formula	symmetry	method	splitting of the top two valence bands [eV]
monoclinic NaVO2F2	P2_1	r2SCAN	0.39
CdAl2Br8	C2/m	r²SCAN+rVV10	0.07
Ba2AlTaO6	Fm-3m	r2SCAN	0.00
Sr2BiNbO6	P4mm	r2SCAN	1.92
rhombohedral CsKI2	R-3m	r²SCAN+rVV10	0.00
monoclinic C5H11N3S	P2_1/c	r²SCAN+rVV10	0.00
orthorhombic Fr2AuAs	Cmcm	r²SCAN+rVV10	0.98
monoclinic Sr3LaV3O12	Cm	r2SCAN	0.01
tetragonal K5PPo	P4/mmm	r²SCAN+rVV10	0.00
orthorhombic La2AuAlTe5	Cmc2_1	r²SCAN+rVV10	0.19
orthorhombic Li2AgBr3	Imm2	r²SCAN+rVV10	0.15
tetragonal CuHg2AlS4	I-4	r2SCAN	0.00
orthorhombic Ba4AsCl5	Immm	r²SCAN+rVV10	0.10
PbF2	Fm-3m	r2SCAN	1.63
K2Au2ThTe4	C2/m	r²SCAN+rVV10	0.39
rhombohedral Ca3SiO5	R3m	r2SCAN	0.53